First-principles data

Formula  Space group  Theory  Result  expt.
RbCaBr2Cl  P4/mbm  r2SCAN+rVV10  modulus of rigidity 11.7 GPa; tensile modulus 30.5 GPa; Poisson's ratio ν 0.30; volumetric mass density 3.20 g/cm^3; hydrostatic bulk modulus 24.8 GPa; elastic anisotropy index Aᵁ 0.82  -
SrCaZn4  F-43m  DFT (r2SCAN)  imaginary dielectric function ε<sub>2</sub> (interband only) at 3 eV 4.8; imaginary dielectric function ε<sub>2</sub> (interband only) at 5 eV 5.9  -
SrMgSbBr  R-3m  r2SCAN+rVV10  magnitude of the Mg quadrupole coupling constant 0.199 MHz; maximum magnesium nuclear quadrupole resonance (NQR) frequency 0.060 MHz; V<sub>zz</sub> at the Sb nucleus -0.79 ×10²¹ V/m²; EFG asymmetry parameter η at the Sb site 0.00; magnitude of the Sb quadrupole coupling constant 10.4 MHz; maximum antimony nuclear quadrupole resonance (NQR) frequency 3.11 MHz  -
NaGeBr<sub>3</sub>  #161  r2SCAN+rVV10  ΔE(VB1–VB2) 1.64 eV  -
C10H12IN5O3  P21  r2SCAN+rVV10  per-atom electron population of the occupied C(2p) states 2.5; band center ε_2p − E<sub>VBM</sub> of occupied C states -5.52 eV; per-atom electron population of the occupied H(1s) states 0.6; band center ε_1s − E<sub>VBM</sub> of occupied H states -5.93 eV; per-atom electron population of the occupied O(2p) states 4.7; band center ε_2p − E<sub>VBM</sub> of occupied O states -3.81 eV  -
YRu<sub>3</sub>Si<sub>2</sub>  #191  DFT (r2SCAN)  spectral position of the reflectivity minimum 440 nm; dip reflectance 40 %  -
TaV<sub>2</sub>Ru<sub>3</sub>  #123  DFT (r2SCAN)  real dielectric function ε<sub>1</sub>(633 nm) 19; optical dielectric constant (imaginary part, 633 nm) 44  -
orthorhombic SrAcPt2  Amm2  DFT (r2SCAN)  heat of formation -1.08 eV/atom  -
Ti<sub>3</sub>Zn<sub>2</sub>In  #123  DFT (r2SCAN)  logarithmic volume derivative of the magnetic moment 0.94; hydrostatic bulk modulus 109 GPa  -
Sr<sub>3</sub>AlSb<sub>3</sub>  #64  hybrid DFT (HSE06)  calculated electronic band gap 1.03 eV  band gap = 0.7 eV
BaMn(PO<sub>4</sub>)<sub>2</sub>  #147  r2SCAN+U shifted to the HSE06 gap  ordinary refractive index at 589 nm 1.98; refractive index along the c axis at 589 nm 2.00  -
Cu<sub>2</sub>AlSeS<sub>2</sub>  #9  DFT (r2SCAN)  DOS at E<sub>F</sub> 0.55 per eV per atom  -
PbBiO(PO4)  P-1  DFT (r2SCAN)  V<sub>zz</sub> at the P nucleus -0.71 ×10²¹ V/m²; EFG asymmetry parameter η at the P site 0.59  -
CeNi<sub>2</sub>  #227  DFT (r2SCAN)  per-atom electron population of the occupied Ce(5d) states 2.7; occupied Ce 5d band center relative to the Fermi level -2.86 eV; per-atom electron population of the occupied Ce(4f) states 1.1; occupied Ce 4f band center relative to the Fermi level -1.07 eV; per-atom electron population of the occupied Ni(3d) states 8.8; occupied Ni 3d band center relative to the Fermi level -2.24 eV  -
AgZn<sub>3</sub>F<sub>8</sub>  #8  DFT (r2SCAN)  V<sub>zz</sub> at the Ag nucleus 16.0 ×10²¹ V/m²; EFG asymmetry parameter η at the Ag site 0.22  -
CaMg<sub>5</sub>P<sub>4</sub>  #164  DFT (r2SCAN)  modulus of rigidity 36.6 GPa; tensile modulus 92.0 GPa; Poisson's ratio ν 0.26; volumetric mass density 2.31 g/cm^3; hydrostatic bulk modulus 63.0 GPa; elastic anisotropy index Aᵁ 0.66  -